Calculated properties

crystal	system	method	result
gaseous MoO(acac)2(OH)Cl	acac: acetylacetonate	ωB97X-D3(BJ)	permanent dipole moment 8.17 D
free pair of neutral phosphorus and sulfur atoms	lowest electronic state located, positive if the negative end points away from S	scalar-relativistic r²SCAN	μ(R = 0.4 Å) -0.80 D; μ(R = 0.45 Å) -0.25 D; μ(R = 0.5 Å) -0.24 D; μ(R = 0.6 Å) 0.33 D; μ(R = 0.7 Å) 0.46 D; μ(R = 0.8 Å) 0.56 D
free pair of neutral phosphorus and manganese atoms	lowest electronic state located, positive if the negative end points away from Mn	scalar-relativistic r²SCAN	μ(R = 0.5 Å) 4.09 D; μ(R = 0.6 Å) 2.55 D; μ(R = 0.7 Å) 1.72 D; μ(R = 0.8 Å) 1.98 D; μ(R = 0.9 Å) 2.83 D; μ(R = 1 Å) 2.26 D
free pair of neutral silicon and zinc atoms	lowest electronic state located, positive if the negative end points away from Zn	scalar-relativistic r²SCAN	μ(R = 1.1 Å) 0.03 D; μ(R = 1.2 Å) 0.30 D; μ(R = 1.3 Å) 0.58 D; μ(R = 1.4 Å) 0.85 D; μ(R = 1.5 Å) 1.11 D; μ(R = 1.6 Å) 1.34 D
an isolated pair of neutral Al and Pt atoms	lowest electronic state found, positive if the Pt end is positive	scalar-relativistic r²SCAN	μ(R = 1.2 Å) -0.70 D; μ(R = 1.3 Å) -1.08 D; μ(R = 1.4 Å) -1.11 D; μ(R = 1.5 Å) -1.05 D; μ(R = 1.6 Å) -1.00 D; μ(R = 1.8 Å) -1.00 D
gaseous GaEt3(CO)	-	PBE0-D3(BJ)	total dipole moment 0.98 D; HOMO energy, E_HOMO -6.69 eV; theoretical HOMO/LUMO gap, ΔEH-L 5.14 eV; zero-point energy (ZPE) 526.1 kJ mol⁻¹; S°_298 511 J/(mol K); harmonic wavenumber of the strongest infrared band 3025 cm-1
gaseous GaEt2	name: diethylgallium	ωB97M-V without VV10//ωB97X-D3(BJ)	total dipole moment 0.59 D
gaseous Ta(NtBu)Br3	-	PBE0-D3(BJ)	total dipole moment 2.13 D; HOMO energy, E_HOMO -7.75 eV; theoretical HOMO/LUMO gap, ΔEH-L 5.52 eV; zero-point energy (ZPE) 339.2 kJ mol⁻¹; S°_298 509 J/(mol K); harmonic wavenumber of the strongest infrared band 1343 cm-1
gaseous PbS2	name: lead disulfide	ωB97M-V without VV10//ωB97X-D3(BJ)	total dipole moment 0.01 D
gaseous GaF3(py)	py: pyridine	PBE0-D3(BJ)	total dipole moment 9.03 D; HOMO energy, E_HOMO -9.13 eV; theoretical HOMO/LUMO gap, ΔEH-L 6.56 eV; zero-point energy (ZPE) 257.4 kJ mol⁻¹; S°_298 423 J/(mol K); harmonic wavenumber of the strongest infrared band 687 cm-1
gaseous GaMe2(iPr)	-	PBE0-D3(BJ)	total dipole moment 0.16 D; HOMO energy, E_HOMO -6.71 eV; theoretical HOMO/LUMO gap, ΔEH-L 6.07 eV; zero-point energy (ZPE) 429.5 kJ mol⁻¹; S°_298 434 J/(mol K); harmonic wavenumber of the strongest infrared band 3015 cm-1
free pair of neutral sulfur and lead atoms	lowest electronic state located, positive if the negative end points away from Pb	scalar-relativistic r²SCAN	μ(R = 0.7 Å) 1.31 D; μ(R = 0.8 Å) 2.78 D; μ(R = 0.9 Å) 2.28 D; μ(R = 1 Å) 1.43 D; μ(R = 1.1 Å) 0.70 D; μ(R = 1.2 Å) 0.16 D